DFT results

Calculations on Nb4 W5 (space group #164) with optB88-vdW (remark: doubtful) yield a density of states within about 0.2 eV of the Fermi level of 0.534 states/eV per atom.
Calculations on MgRuIn (space group Pmmm) with SCAN yield a density of states within about 0.2 eV of the Fermi level of 0.645 states/eV per atom and a mean Fermi velocity of 4.410 10⁵ m/s.
With LDA, we obtain for Co1 Si1 (space group #62) a density of states within about 0.2 eV of the Fermi level of 0.585 states/eV per atom.
Calculations on Pt5 Zr1 (space group #65) with PBEsol yield a density of states within about 0.2 eV of the Fermi level of 0.740 states/eV per atom, a shear modulus (Hill average) of 93.94 GPa, a Young's modulus (Hill average) of 251.0 GPa, a Poisson's ratio (Hill average) of 0.336, a longitudinal speed of sound in a polycrystal of 4.497 km/s and a transverse speed of sound in a polycrystal of 2.234 km/s.